First-principles data

Mo(110), with half a layer of O in threefold hollows (2×1), surface Mo atom (bonded to 2 O and 10 Mo, and to F of the adsorbate; 1.1 Å below the adsorbate-free surface's top heavy atom) beside reacted ClF3 (split into Cl (on Mo) and 3 × F (on Mo)), coverage 0.89 per nm²
functional: PBEsol ΔSCF on r2SCAN+rVV10 geometries
remark: its lab check passed, but had no case like this; other products may be lower
Mo 3d5/2 binding energy (referenced to the Fermi level, calibrated to one measured line): 228.38 eV
EB(Mo 3d5/2) − EB(substrate Mo 3d5/2): 0.48 eV

bare Pd(111) surface, Mo atom (bonded to 2 O and 2 Cl, and to Pd of the surface) of intact adsorbed MoO2Cl2, surface concentration Γ = 0.95 nm⁻²
functional: r2SCAN ΔSCF on r2SCAN+rVV10 geometries
remark: its lab check passed, but had no case like this; its calibration, in a metal, may not carry over; at best metastable, as a reacted form is lower; less sure for a transition metal in a compound
Mo 3d5/2 binding energy (referenced to the Fermi level, calibrated to one measured line): 229.87 eV